ωB97X-D3(BJ) run on Sn(CH3)F3 + HF → SnF4 + CH4 protolysis transition state in the gas phase, singlet path finished: unsigned imaginary frequency νi = 1195 cm⁻¹, sum of Hirshfeld charges on the atoms of the first reactant = 0.09 e
ωB97X-D3(BJ) run on the transition state of the gas-phase protolysis MoO2F2 + H2O2 → MoO2(OOH)F + HF, singlet path finished: unsigned imaginary frequency νi = 561 cm⁻¹, sum of Hirshfeld charges on the atoms of the first reactant = -0.10 e
ωB97X-D3(BJ) run on transition state of the gas-phase protolysis Al(N(CH3)2)3 + N2H4 → Al(N(CH3)2)2(NH2NH) + HN(CH3)2, singlet path finished: unsigned imaginary frequency νi = 1394 cm⁻¹, sum of Hirshfeld charges on the atoms of the first reactant = -0.06 e
ωB97X-D3(BJ) run on transition state of the gas-phase protolysis SiH(CH3)3 + CH3C(O)OH → Si(CH3)3(OC(CH3)(O)) + H2, singlet path finished: unsigned imaginary frequency νi = 812 cm⁻¹, Si···H separation in the additional bonding contact between the reactants = 2.21 Å, Si-H Mayer bond order (extra bond between the reactants) = 0.14, sum of Hirshfeld charges on the atoms of the first reactant = 0.04 e
ωB97X-D3(BJ) run on the transition state of the gas-phase reaction Mo(N(CH3)2)4 + cyclo[NHSiH2NHSiH2] → Mo(NHSiH2NHSiH2N(CH3)2)(N(CH3)2)3, singlet path, step 1 of 2; second reactant: a molecular model of a silazane ring of two Si; surface modeled: silicon nitride finished: unsigned imaginary frequency νi = 36 cm⁻¹, sum of Hirshfeld charges on the atoms of the first reactant = 0.27 e
ωB97X-D3(BJ) run on transition state for gas-phase oxidative addition of CH3OH to MoI4 to give MoH(CH3O)I4, singlet path (remark: spin-contaminated) finished: unsigned imaginary frequency νi = 838 cm⁻¹, sum of Hirshfeld charges on the atoms of the first reactant = 0.07 e, magnitude of the summed atomic spin populations of the first reactant = 0.33
ωB97X-D3(BJ) run on activated complex of the gas-phase reaction in which Si2Cl6 silylates SiH3N(CH3)2 to yield SiH3SiCl3 and SiCl3N(CH3)2, singlet path finished: unsigned imaginary frequency νi = 100 cm⁻¹, sum of Hirshfeld charges on the atoms of the first reactant = 0.17 e
ωB97X-D3(BJ) run on Nb(OH)2F3 + H2O → Nb(OH)3F2 + HF protolysis transition state in the gas phase, singlet path finished: unsigned imaginary frequency νi = 19 cm⁻¹, sum of Hirshfeld charges on the atoms of the first reactant = 0.01 e
ωB97X-D3(BJ) run on transition state of the gas-phase reaction Al(CH3CH(CH3)O)(CH3)2 + SiF(OSiH3)3 → Al(CH3CH(CH3)O)(CH3)F + Si(CH3)(OSiH3)3, singlet path; second reactant: a molecular model of a fluoride; surface modeled: silica finished: unsigned imaginary frequency νi = 52 cm⁻¹, Al···Si separation in the additional bonding contact between the reactants = 2.78 Å, Al-Si Mayer bond order (extra bond between the reactants) = 0.14, sum of Hirshfeld charges on the atoms of the first reactant = 0.10 e
ωB97X-D3(BJ) run on transition state of the gas-phase protolysis Pt(MeCp)(CH3)2F + HF → Pt(MeCp)(CH3)F2 + CH4, singlet path finished: unsigned imaginary frequency νi = 638 cm⁻¹, Pt···H separation in the additional bonding contact between the reactants = 1.82 Å, Pt-H Mayer bond order (extra bond between the reactants) = 0.16, sum of Hirshfeld charges on the atoms of the first reactant = 0.26 e
ωB97X-D3(BJ) run on gas-phase ligand-exchange TS for RhCl3 + SiH(CH3)3 → RhHCl2 + SiCl(CH3)3, singlet path finished: unsigned imaginary frequency νi = 100 cm⁻¹, Rh···Si separation in the additional bonding contact between the reactants = 2.35 Å, Rh-Si Mayer bond order (extra bond between the reactants) = 0.69, Rh···C separation in the additional bonding contact between the reactants = 2.46 Å, Rh-C Mayer bond order (extra bond between the reactants) = 0.24, Rh···H separation in the additional bonding contact between the reactants = 2.09 Å
ωB97X-D3(BJ) run on BF(CH3)2 + HF → BF2CH3 + CH4 protolysis transition state in the gas phase, singlet path finished: unsigned imaginary frequency νi = 1153 cm⁻¹, B···H separation in the additional bonding contact between the reactants = 1.49 Å, B-H Mayer bond order (extra bond between the reactants) = 0.15, sum of Hirshfeld charges on the atoms of the first reactant = -0.01 e
ωB97X-D3(BJ) run on transition state of the gas-phase protolysis Ni(EtCp)2 + N2H4 → Ni(NH2NH)(EtCp) + EtCpH, triplet path; EtCpH: 1-ethylcyclopentadiene finished: unsigned imaginary frequency νi = 573 cm⁻¹, sum of Hirshfeld charges on the atoms of the first reactant = 0.09 e, net spin population on the first reactant fragment = 1.89
B3LYP-D4/C-PCM run on the second transition state in the aqueous cleavage of the Ga-O bond of Ga(OH)2(H2O)-OZn(OH)(H2O)2 (a cluster model of an oxide of In, Ga, Zn or Sn, such as IGZO or ITO) by H2O2 (keeping its O-O bond), 3 further explicit waters, etchant at 1 mol/L, a path on which the metal first binds the new group; at this point: Ga-O breaks finished: imag. freq. (abs. value) = 83 cm⁻¹
ωB97X-D3(BJ) run on transition state for gas-phase oxidative addition of CH4 to MoI4 to give MoH(CH3)I4, singlet path finished: unsigned imaginary frequency νi = 602 cm⁻¹, sum of Hirshfeld charges on the atoms of the first reactant = 0.06 e
ωB97X-D3(BJ) run on transition state of the gas-phase oxidative addition Ir(EtCp)(CO) + NH3 → IrH(EtCp)(NH2)(CO), singlet path finished: unsigned imaginary frequency νi = 1295 cm⁻¹, sum of Hirshfeld charges on the atoms of the first reactant = 0.03 e